DFT results

formula, case, theory, remark, "log10 γ (reaction probability per gas-phase collision with the surface, no blocking by the layer, 300 °C)"
Al(CH3)3(a) → Al(CH3)2(a) + CH3(a) on Mo(321) precovered with 3.0 × 10¹⁴ (CH3)3CN/cm², simulation cell of 1.67 nm² in the surface plane, harmonic transition-state theory on RPBE//rev-vdW-DF2, "the layer has a lower arrangement that the search missed; the layer rearranges into a higher form than its reference, and a lower one may exist; the search may have missed a lower arrangement of the layer; may be too fast, as any rise to the separated fragments isn't counted", -20.2
loss of H from Rh(acac)(CO)2* to give Rh(CH3C(O)CHC(CH2)O)(CO)2* and H* on Rh(111) precovered by CH3 at 6.4 per nm², "1.57 nm² cell, acac: acetylacetonate", harmonic transition-state theory on optB88-vdW//rev-vdW-DF2, "the same calculation in rev-vdW-DF2 missed its lab check on clean surfaces' barriers; the barrier may be too high, as the path starts above the reactants' lowest state; any barrier to entering the layer is left out; may be too fast, as any rise to the separated fragments isn't counted", 0.0
reaction Ru(EtCp)2* → Ru(EtCp)* + (EtCp)* on Ru(10-15) precovered with 11.8 H per nm², simulation cell of 1.69 nm² in the surface plane, harmonic transition-state theory on RPBE//rev-vdW-DF2, "may be too fast, as any rise to the separated fragments isn't counted", -23.4
CH3CH2OH* → CH2CH2OH* + H* on Ir(111) precovered with 7.8 Cl/nm², simulation cell of 1.03 nm² in the surface plane, harmonic transition-state theory on r2SCAN+rVV10//rev-vdW-DF2, "the same calculation in rev-vdW-DF2 missed its lab check on clean surfaces' barriers; the barrier may be too high, as the path starts above the reactants' lowest state; the search may have missed a lower arrangement of the layer", -9.3